DFT results

Sn(NMe2)4 adsorbed on bare Mo(110), coverage 0.89 per nm², intact
functional: vdW-DF2
remark: at best metastable, as a reacted form is lower in r2SCAN+rVV10
shortest N(adsorbate)-Mo(surface) bond length: 2.30 Å